Simulation summary

Formula, Space group, Case, Functional, Remark, Substitution energy [eV]
SnSb2Te4, R-3m, "Cd substituting for Sn, 1 in 4", r2SCAN+rVV10, -, -0.19
Al4O7Sr, "C2/c, no. 15", "sodium substitutional on strontium (NaSr), 1 in 4", WC, doubtful: it includes the strain energy of another functional's geometry, 5.46
B2CS3Zr6, "P-1, no. 2", "selenium substitutional on sulfur (SeS) (site 1 of 2), 1 in 9", PET-OMat-S (machine-learned potential), -, 0.72
CuMg4Pd5, "P4/mmm, no. 123", "gold substitutional on palladium (AuPd) (next to 4 Cu, 4 Mg and 6 Pd), 1 in 20", rev-vdW-DF2, doubtful: it includes the strain energy of another functional's geometry, 0.15
AuCaNSr, "P21/m, no. 11", "magnesium substitutional on calcium (MgCa), 1 in 8", MACE-MPA-0 (machine-learned potential), -, 0.46
AlCuPt2, "I4/mmm, no. 139", "gallium substitutional on aluminum (GaAl), 1 in 8", PBEsol, -, 0.87
BiLaTe, "P4/nmm, no. 129", "phosphorus substitutional on tellurium (PTe), 1 in 8", BLYP, doubtful: it includes the strain energy of another functional's geometry, 1.53
HgO4W, "C2/c, no. 15", "sulfur substitutional on oxygen (SO) (4-fold site), 1 in 16", LDA, doubtful: it includes the strain energy of another functional's geometry, 2.88
GeLa2O9Zr2, "C2/m, no. 12", "phosphorus substitutional on oxygen (PO) (site 3 of 7), 1 in 18", PBEsol, -, 5.50
Ge2Si4Sn, "C2, no. 5", "aluminum substitutional on silicon (AlSi) (site 2 of 8), 1 in 16", PBEsol, -, 0.35
Au4Ba2MgSi3, "P-4m2, no. 115", "aluminum substitutional on silicon (AlSi) (4-fold site), 1 in 12", SOGGA, doubtful: it includes the strain energy of another functional's geometry, -0.03
cubic Al3Ti, -, "palladium substitutional on titanium (PdTi), 1 in 8", r2SCAN, -, 0.45
Al3Ni, "Pmmm, no. 47", "cobalt substitutional on nickel (CoNi), 1 in 8", PBEsol, doubtful, 0.10
spinel MgO4V2, "Fd-3m, no. 227", "chromium substitutional on magnesium (Cr(Mg)), 1 in 4", r2SCAN, "not the ground state; doubtful: the cells may differ in a second way, such as a distortion that only some of them made, so their differences needn't come from the stated change", 2.64
In2Ga4P5As, P3m1, "Cd substituting for Ga (site 2 of 4), 1 in 16", PET-OMat-S (machine-learned potential), -, 0.85
As3Ga6N2P, "P1, no. 1", "sulfur substitutional on nitrogen (SN) (site 2 of 2), 1 in 4", MACE-MPA-0 (machine-learned potential), -, -1.28
β-Cr2N, P-31m, "Ti substituting for Cr, 1 in 18", PET-OMat-S (machine-learned potential), -, -1.46
AuCl2Cs4H, "P2/m, no. 10", "bromine substitutional on chlorine (BrCl) (site 1 of 2), 1 in 8", MS-PBEl, doubtful: it includes the strain energy of another functional's geometry, 0.24
Ag2RuZn5, "C2/m, no. 12", "magnesium substitutional on zinc (MgZn) (next to 4 Ru and 8 Zn), 1 in 20", HSE06, -, 0.13
Cd5HgSe6, "R3, no. 146", "bismuth substitutional on selenium (BiSe) (site 3 of 4), 1 in 12", MACE-MPA-0+D3(BJ) (machine-learned potential), -, 1.93
GaInSb2, "Pm, no. 6", "germanium substitutional on antimony (GeSb) (site 5 of 6), 1 in 12", PBEsol, -, 0.46
C2Ga2Nb3V, "P3m1, no. 156", "aluminum substitutional on gallium (Al(Ga)) (next to 6 Ga, 3 Nb and 3 V), 1 in 8", PBEsol, -, 0.15
orthorhombic O3SrZr, "Pnma, no. 62", "bismuth substitutional on zirconium (BiZr), 1 in 8", optB88-vdW, doubtful: it includes the strain energy of another functional's geometry, 8.91
Al4Co2CuNi, "Pmm2, no. 25", "iridium substitutional on cobalt (IrCo) (site 1 of 2), 1 in 8", r2SCAN, -, -1.04
GeMgN2, "I-42d, no. 122", "sulfur substitutional on nitrogen (SN), 1 in 20", PBEsol, -, 2.28
K2PtCl6-type Cl6HfRb2, -, "scandium substitutional on hafnium (ScHf), 1 in 4", HSE06, doubtful: it includes the strain energy of another functional's geometry, 2.66
BrPZn2, "P-4m2, no. 115", "selenium substitutional on bromine (SeBr), 1 in 8", HSE06, doubtful: it includes the strain energy of another functional's geometry, 1.35
AlN8Sc7, "Pmmm, no. 47", "carbon substitutional on nitrogen (CN) (site 1 of 4), 1 in 16", r2SCAN+D3(BJ)-ATM, -, 4.17
K3Mo2NaO8, "P-3m1, no. 164", "sulfur substitutional on oxygen (SO) (3-fold site), 1 in 24", BLYP, doubtful: it includes the strain energy of another functional's geometry, 2.17
MgB₄, Pnma, "copper substituting for boron (6-fold site), sublattice concentration 1/32", r2SCAN, -, 2.94
Cd3Mg3S2Se4, "P3m1, no. 156", "arsenic substitutional on sulfur (AsS) (next to 4 Mg), 1 in 8", PET-OMat-S (machine-learned potential), -, 2.72
Hg2S3TeZn2, "Pm, no. 6", "gallium substitutional on zinc (GaZn) (site 2 of 4), 1 in 8", HSE06, doubtful: it includes the strain energy of another functional's geometry, 1.02